DFT results

hcp FeH was studied in GGA-PBE, where its magnetization M equals 0.97 μB/atom. Experiment gives FeH (ε' (double hcp), P63/mmc) a saturation moment per atom of 1.1 μB (0 K, approximate, x about 1).
Within r²SCAN+rVV10, AuCs2Ge4Tl (space group Pmmn) is found to have a magnetization M of 0.00 μB/atom.
Within r²SCAN+rVV10, B28Cl2O41 (space group C2) is found to have a magnetization M of 0.00 μB/atom.
Cu2Rb2Se4Ti (space group P222) was studied in r²SCAN, where its magnetization M equals 0.00 μB/atom.
Within r²SCAN0, Fr2NaLaCl6 (space group P-3m1) is found to have a magnetization M of 0.00 μB/atom.
Within r²SCAN, Co2O5Sr2 (space group Cc) is found to have a magnetization M of 0.00 μB/atom.
GaNbO4 (space group Pnc2) was studied in r²SCAN, where its magnetization M equals 0.00 μB/atom.
Within r²SCAN+U, Ni4O19Rb11Te3 (space group P1) (remark: the magnetic order is undecided) is found to have a magnetization M of 0.08 μB/atom.